Simulation summary

formula, symmetry, system, functional, DOS near EF (about ±0.4 eV) [states/eV per atom]
Ba3MoO9Ti2, "P-3m1, trigonal", "neutral missing Ti atom (v_Ti), supercell size: 30 atoms", r2SCAN-L, 0.001